Calculated properties

With r2SCAN with semicore states, we obtain for a Zn atom (bonded to 4 O at 1.93 to 1.99 Å) in amorphous In-Ga-Zn oxide (In:Ga:Zn = 1:1:4) (defect-free, quenched sample 2) (remark: such values missed their lab check; a learned potential made the glass) a QCC C_Q for Zn-67 of 10.7 MHz. With LAK on r2SCAN geometries, we obtain for a Zn atom (bonded to 4 O; 3.98 Å from the defect) at interstitial H (charge -1; as H on metal; nearest metals In at 1.7 Å, Zn at 2.4 Å, Zn at 2.4 Å, Zn at 2.5 Å and In at 2.8 Å) in amorphous In-Ga-Zn-O (In:Ga:Zn = 3:1:2) (remark: such values missed their lab check; a learned potential made the glass; usually not the lowest form at this charge) a QCC C_Q for Zn-67 of -24.5 MHz. Calculations on a Zn atom (bonded to 4 O; 3.74 Å from the defect) at an O vacancy (charge 0; the missing O was bonded to 1 In and 2 Zn; nearest metals Zn at 1.4 Å, In at 1.7 Å, Zn at 1.8 Å, In at 3.2 Å and Zn at 3.5 Å) in amorphous InGaZnO4 quenched at 270 K/ps with LAK on r2SCAN geometries (remark: such values missed their lab check; a learned potential made the glass; the structure isn't a minimum in HSE06) yield a QCC C_Q for Zn-67 of 22.4 MHz. Calculations on a Zn atom (bonded to 4 O; 3.46 Å from the defect) at interstitial H (charge -1; as H on metal; nearest metals Zn at 1.7 Å, Ga at 1.7 Å, Ga at 3.1 Å, Ga at 3.4 Å and Zn at 3.5 Å) in amorphous In-Ga-Zn-O (In:Ga:Zn = 2:2:1) with HSE06 on r2SCAN geometries (remark: such values missed their lab check; a learned potential made the glass; usually not the lowest form at this charge) yield a QCC C_Q for Zn-67 of 32.1 MHz. Calculations on a Zn atom (bonded to 4 O; 2.83 Å from the defect) at interstitial H (charge +1; as a hydroxyl; nearest metals Zn at 2.4 Å, Zn at 2.5 Å, Zn at 2.6 Å, In at 2.7 Å and Zn at 2.8 Å) in amorphous In-Zn oxide (In:Zn = 1:3) with HSE06 on r2SCAN geometries (remark: such values missed their lab check; a learned potential made the glass; includes a lasting rearrangement of the glass) yield a QCC C_Q for Zn-67 of -24.1 MHz. Calculations on a Zn atom (bonded to 4 O; 3.88 Å from the defect) at an O vacancy (charge 0; the missing O was bonded to 1 In, 2 Ga and 1 Zn; nearest metals Ga at 1.6 Å, Ga at 1.7 Å, Zn at 1.8 Å, In at 2.8 Å and Ga at 3.2 Å) in amorphous In-Ga-Zn-O (In:Ga:Zn = 1:3:6) with r2SCAN (remark: such values missed their lab check; a learned potential made the glass) yield a QCC C_Q for Zn-67 of 23.4 MHz and an electric-field-gradient (EFG) asymmetry η of 0.50. With r2SCAN, we obtain for a Zn atom (bonded to 4 O; 3.30 Å from the defect) at interstitial H (charge -1; as H on metal; nearest metals Ga at 1.6 Å, Zn at 2.1 Å, Zn at 3.0 Å, In at 3.2 Å and Zn at 3.3 Å) in amorphous In-Ga-Zn-O (In:Ga:Zn = 1:1:2) (remark: such values missed their lab check; a learned potential made the glass; usually not the lowest form at this charge; includes a lasting rearrangement of the glass) a QCC C_Q for Zn-67 of 13.0 MHz and an electric-field-gradient (EFG) asymmetry η of 0.79. Calculations on a Zn atom (bonded to 4 O; 2.54 Å from the defect) at an O vacancy (charge 0; the missing O was bonded to 2 In and 3 Zn; nearest metals Zn at 2.0 Å, In at 2.0 Å, Zn at 2.1 Å, In at 2.2 Å and Zn at 2.5 Å) in amorphous indium-zinc oxide (1:2 In:Zn) with r2SCAN (remark: such values missed their lab check; a learned potential made the glass; it may ionize in a larger cell) yield a QCC C_Q for Zn-67 of 14.2 MHz and an electric-field-gradient (EFG) asymmetry η of 0.73. With r2SCAN, we obtain for a Zn atom (bonded to 4 O; 3.46 Å from the defect) at an O vacancy (charge +2; the missing O was bonded to 2 In and 1 Zn; nearest metals Zn at 2.1 Å, In at 2.2 Å, In at 2.3 Å, In at 3.3 Å and Zn at 3.5 Å) in amorphous In-Ga-Zn-O (In:Ga:Zn = 2:1:3) (remark: such values missed their lab check; a learned potential made the glass) a QCC C_Q for Zn-67 of -14.3 MHz and an electric-field-gradient (EFG) asymmetry η of 0.54. With HSE06 on r2SCAN geometries, we obtain for a Zn atom (bonded to 4 O; 3.23 Å from the defect) at interstitial H (charge +1; as a hydroxyl; nearest metals In at 2.5 Å, In at 2.6 Å, In at 2.9 Å, In at 3.2 Å and Zn at 3.2 Å) in amorphous indium-zinc oxide (1:1 In:Zn) (remark: such values missed their lab check; a learned potential made the glass; includes a lasting rearrangement of the glass) a QCC C_Q for Zn-67 of -15.2 MHz. With r2SCAN, we obtain for a Zn atom (bonded to 4 O; 3.73 Å from the defect) at an O vacancy holding one H (charge -1; as H on metal; the missing O was bonded to 4 Zn; nearest metals Zn at 1.4 Å, Zn at 1.6 Å, Zn at 1.8 Å, Zn at 2.2 Å and Zn at 3.6 Å) in amorphous gallium-zinc oxide (1:5 Ga:Zn) (remark: such values missed their lab check; a learned potential made the glass; metals trap two of the electrons, and in HSE06 such forms are almost never as stable as charge +1) a QCC C_Q for Zn-67 of 19.2 MHz and an electric-field-gradient (EFG) asymmetry η of 0.69. Calculations on a Zn atom (bonded to 4 O at 1.92 to 2.03 Å) in amorphous In-Ga-Zn oxide (In:Ga:Zn = 2:1:1) (defect-free, quenched sample 5) with r2SCAN with semicore states (remark: such values missed their lab check; a learned potential made the glass) yield a QCC C_Q for Zn-67 of -10.9 MHz.